Simulation summary

compound; space group; functional; orbital-resolved DOS at EF for Y 4d (eV⁻¹ per Y atom); orbital-resolved DOS at EF for Rh 4d (eV⁻¹ per Rh atom); orbital-resolved DOS at EF for Cu 3d (eV⁻¹ per Cu atom)
Y₃Rh₇Cu₂; R-3m; r2SCAN meta-GGA; 0.26; 0.75; 0.22